Task: estimate the DFT-HSE06 result for PtSnTiSe6 (P312).
Answer: mean electron effective mass 0.77 m_e

Q: What does HISS+SOC give for a sheet of La2PbI2 (P-3m1) (1 layer)?
A: The mean electron effective mass is 0.25 m_e.

Q: What does DFT-PBEsol give for CuYSrS3 (P2_1/m) (remark: doubtful)?
A: The mean electron effective mass is 0.57 m_e.

Task: estimate the HISS result for SnHgCs2Te4 (I-42m).
Answer: mean electron effective mass 0.35 m_e

Task: estimate the LDA (VWN) result for Pb2SrTe3 (Immm).
Answer: mean electron effective mass 0.15 m_e

Task: estimate the r2SCAN+D3(BJ) result for Cs2InBiI6 (R-3).
Answer: mean electron effective mass 0.15 m_e

Q: What does optB88-vdW give for AuSr2N (R3m)?
A: The mean electron effective mass is 0.17 m_e.

Q: What does AM05 give for HgAgSCl (Pmma)?
A: The mean electron effective mass is 0.38 m_e.